Calculated properties

AgInCl4 (space group I-4), at 6 GPa
functional: AK13
calculated smallest direct gap: 3.518 eV

Ti<sub>2</sub>GaS (space group R3m, no. 160)
functional: DFT-HSE06
density of states within about 0.2 eV of the Fermi energy: 0.531 states/eV per atom
Fermi velocity averaged over the Fermi surface: 3.578 10⁵ m/s

ScYO<sub>3</sub> (space group R-3, no. 148)
functional: DFT (LDA)
calculated energy gap: 4.42 eV
experimental value: ScYO3 (amorphous): band gap 6.0 eV (film)

LiCuF<sub>2</sub> (space group R-3m, no. 166)
functional: DFT-r2SCAN
formation energy from the elements: -2.25 eV/atom

CaCd<sub>3</sub>F<sub>8</sub> (space group Pm-3m, no. 221)
functional: DFT-HSE06
calculated energy gap: 5.65 eV

Zn<sub>2</sub>HfO<sub>4</sub> (space group Pbam, no. 55)
functional: DFT-PBEsol
calculated smallest direct gap: 2.589 eV

TiGaSi (space group Cmcm, no. 63), +2.4% (001) biaxial strain
functional: r2SCAN+SOC
calculated energy gap: 0.00 eV

Ga3AlP2Sb2 (space group Amm2)
functional: DFT-PBEsol
modulus of rigidity (Hill average): 38.17 GPa
E<sub>VRH</sub>: 95.91 GPa
isotropic Poisson ratio (VRH): 0.256
Vickers hardness H<sub>V</sub> from an empirical formula: 5.763 GPa
aggregate compressional wave velocity V<sub>P</sub>: 5.005 km s⁻¹

PdIn<sub>2</sub> (space group P4/mmm, no. 123)
functional: DFT-PBEsol
directionally averaged resistivity–mean free path product: 10.41 10⁻¹⁶ Ω m²
basal-plane ρλ: 10.87 10⁻¹⁶ Ω m²
out-of-plane (c-axis) ρλ product: 9.592 10⁻¹⁶ Ω m²
isotropic Poisson ratio (VRH): 0.368
aggregate compressional wave velocity V<sub>P</sub>: 3.542 km s⁻¹
transverse elastic wave velocity in the polycrystal: 1.618 km s⁻¹

GeSi<sub>5</sub> (space group Imm2, no. 44)
functional: SCAN+rVV10
mean atomic volume: 20.3 Å3/atom

YGaF<sub>6</sub> (space group Fm-3m, no. 225), +1% (001) biaxial strain
functional: DFT-r2SCAN
lowest q = 0 optical phonon frequency ν<sub>opt</sub> (minus sign if imaginary): 27.40 1/cm
average high-frequency dielectric constant: 1.961
directionally averaged long-wavelength refractive index: 1.401
double refraction (n<sub>e</sub> − n<sub>o</sub>): -0.001

GaSnSb (space group P-3m1), +3% uniaxial strain along [1-100], other dimensions held
functional: DFT-PBEsol
remark: without LO-TO splitting
ω<sub>max</sub>(Γ): 232 1/cm

RbInO<sub>2</sub> (space group R-3m, no. 166)
functional: PET-OMAD-S (machine-learned potential)
mean atomic volume: 15.4 Å3/atom

Pd5AuIn2 (space group I4/mmm)
functional: DFT-PBEsol
bulk modulus B<sub>0</sub>: 170 GPa

Ba<sub>2</sub>Sb<sub>2</sub>Se<sub>5</sub> (space group P2<sub>1</sub>/c, no. 14)
functional: DFT-HSE06
calculated energy gap: 1.78 eV

BaPtZn<sub>2</sub>Si (space group I4mm, no. 107), with the lattice vectors of BaPtZn<sub>2</sub>Ge
functional: DFT-PBEsol
resistivity ρ at 300 K: 25.3 micro-ohm cm

Ba<sub>6</sub>Co<sub>2</sub>NiGe<sub>3</sub> (space group Cm, no. 8)
functional: PET-OMat-S (machine-learned potential)
formation energy from the elements: -0.25 eV/atom

KCuO (space group I4/mmm, no. 139), +3% biaxial strain parallel to (001), zero out-of-plane strain
functional: DFT-HSE06
average distance from each atom to its closest neighbor: 2.154 Å
minimum distance from Cu to its nearest neighbors: 1.838 Å
maximum first-shell bond length around copper: 1.838 Å

Cs2AuCl (space group R-3m)
functional: B1WC
calculated energy gap: 3.70 eV

MgHg<sub>2</sub>ZnS<sub>4</sub> (space group I-42m, no. 121)
functional: r2SCAN+rVV10+SOC
mean atomic volume: 23.0 Å3/atom

ScZrRh<sub>2</sub> (space group P4/mmm, no. 123)
functional: DFT-PBEsol
calculated energy gap: 0.00 eV

SrCu<sub>2</sub>Al (space group R-3m, no. 166)
functional: vdW-DF2
elastic-constant Debye temperature T<sub>D</sub>: 278.5 K

Au<sub>2</sub>AgZn (space group R-3m, no. 166)
functional: BEEF-vdW
formation energy from the elements: -0.08 eV/atom

MgZn<sub>4</sub>Se<sub>2</sub>Te<sub>3</sub> (space group R3m, no. 160), -1% axial strain in the [1-100] direction
functional: DFT-HSE06
lowest q = 0 optical phonon frequency ν<sub>opt</sub> (minus sign if imaginary): 28.53 1/cm

BaSrCuGe (space group R3m, no. 160)
functional: DFT-PBEsol
remark: without LO-TO splitting
ω<sub>max</sub>(Γ): 182 1/cm

BaPtSn3 (space group I4mm), on the lattice of BaPtGe3
functional: LAK
density of states within about 0.2 eV of the Fermi energy: 0.268 states/eV per atom

CaZnIn (space group I4/mmm)
functional: WC
calculated energy gap: 0.00 eV

Co<sub>3</sub>NiCu<sub>8</sub> (space group P-3m1, no. 164)
functional: PET-OMat-S (machine-learned potential)
mean atomic volume: 11.4 Å3/atom

VCoGe (space group P6<sub>3</sub>/mmc, no. 194), -2.4% (0001) biaxial strain
functional: DFT-HSE06
remark: doubtful: the average over energy may be far from the value at the Fermi level itself, and can even change the other way
density of states within about 0.2 eV of the Fermi energy: 0.670 states/eV per atom

L21 VCo<sub>2</sub>Al
functional: r2SCAN+rVV10
net magnetization: 0.50 μB/atom
experimental value: saturation moment per atom 0.46 μB (L2_1)

Ba<sub>2</sub>Nb<sub>2</sub>O<sub>7</sub> (space group C2/m, no. 12)
functional: PET-OMAD-S (machine-learned potential)
mean atomic volume: 20.1 Å3/atom

HfZrCSb (space group P-6m2)
functional: r2SCAN-L
calculated energy gap: 0.00 eV